Simulation summary

Within r2SCAN meta-GGA, Ti<sub>2</sub>VMo<sub>2</sub> in I4/mmm is found to have a ρ of 7.21 g/cm3, an E<sub>compound</sub> − E<sub>competing</sub> phases of 75 meV/atom, an energy of cohesion of 5.09 eV atom⁻¹ and an electronic DOS g(E<sub>F</sub>) of 1.18 per eV per atom.